Simulation summary

PET-OMAD-S (machine-learned potential) run on MgRh3Zn2O8 (space group R-3m), neutral Mg-on-Rh antisite, 28-atom cell, from the pure elements finished: E_form = -3.67 eV
r²SCAN run on InSb (space group Cmcm), point defect Co_In (site 1 of 2), 8.33% Co substitution finished: ⟨d⟩ from the doped site to its 8 NNs = 2.895 Å, volumetric strain based on volume per atom = -2.035 %